{"compound": "low-density amorphous structure of InGaZnO4 at 4.75 grams per cubic centimetre", "system": "O atom (bonded to 2 In and 1 Zn at 1.89 to 2.23 Å), pristine, quenched model 6", "method": "r2SCAN", "remark": "such values missed their lab check; a learned potential made the glass", "C_Q (e²qQ/h) of ¹⁷O [MHz]": 5.15, "asymmetry ηQ of the quadrupole coupling tensor": 0.62}